Simulation summary

crystal & symmetry & functional & computed minimum direct band gap (G0W0+SOC) [eV] & computed energy difference between the lowest direct and fundamental quasiparticle gaps (G₀W₀ including spin–orbit coupling) [eV] \\
\hline
Cs2P3 & Fmmm & G₀W₀@r²SCAN (with r²SCAN's spin-orbit coupling added) & 2.05 & 0.00 \\